Calculated properties

## Ca3Rh8B6 in Fmmm
r²SCAN results
elastic tensor component C11: 340 GPa
elastic tensor component C12: 102 GPa
elastic tensor component C13: 104 GPa
elastic tensor component C22: 277 GPa
elastic tensor component C23: 123 GPa
elastic tensor component C33: 379 GPa

## Cu2MgV2O8 in P2_1/c
r²SCAN results
elastic tensor component C44: 41.5 GPa
elastic tensor component C55: 43.0 GPa
elastic tensor component C66: 64.2 GPa
elastic tensor component C15: -7.0 GPa
elastic tensor component C25: -5.8 GPa
elastic tensor component C35: -2.4 GPa

## HfTaIr6 in P4/mmm
r²SCAN results
elastic tensor component C11: 620 GPa
elastic tensor component C12: 122 GPa
elastic tensor component C13: 231 GPa
elastic tensor component C33: 519 GPa
elastic tensor component C44: 253 GPa
elastic tensor component C66: 144 GPa

## CaYMg2Au4 in P4/mmm
r²SCAN results
elastic tensor component C11: 96.4 GPa
elastic tensor component C12: 71.1 GPa
elastic tensor component C13: 62.5 GPa
elastic tensor component C33: 101 GPa
elastic tensor component C44: 12.3 GPa
elastic tensor component C66: 21.2 GPa

## Ta2W in C2/m
r²SCAN results
elastic tensor component C46: -7.0 GPa

## GaSe2 in P-1
r²SCAN+rVV10 results
elastic tensor component C45: -6.7 GPa
elastic tensor component C46: -1.5 GPa
elastic tensor component C56: -0.7 GPa

## Sc4Co2RhZn in R-3m
r²SCAN results
elastic tensor component C11: 177 GPa
elastic tensor component C12: 64.5 GPa
elastic tensor component C13: 62.2 GPa
elastic tensor component C33: 186 GPa
elastic tensor component C44: 60.1 GPa
elastic tensor component C14: -1.7 GPa

## Zn2Ga3 in C2/m
r²SCAN results
remark: elastically unstable
elastic tensor component C44: -8.0 GPa
elastic tensor component C55: 13.3 GPa
elastic tensor component C66: -0.3 GPa
elastic tensor component C15: 8.0 GPa
elastic tensor component C25: -6.9 GPa
elastic tensor component C35: 8.0 GPa

## C12H8Br2O in Ccc2
r²SCAN+rVV10 results
elastic tensor component C44: 2.8 GPa
elastic tensor component C55: 7.3 GPa
elastic tensor component C66: 3.4 GPa

## SrCaCoN2 in C2/m
r²SCAN results
elastic tensor component C46: 0.6 GPa

## WMo2 in P-1
r²SCAN results
elastic tensor component C11: 451 GPa
elastic tensor component C12: 209 GPa
elastic tensor component C13: 208 GPa
elastic tensor component C22: 466 GPa
elastic tensor component C23: 189 GPa
elastic tensor component C33: 465 GPa

## YRhSi3 in I4mm
r²SCAN results
elastic tensor component C11: 198 GPa
elastic tensor component C12: 83.9 GPa
elastic tensor component C13: 95.4 GPa
elastic tensor component C33: 231 GPa
elastic tensor component C44: 65.9 GPa
elastic tensor component C66: 52.3 GPa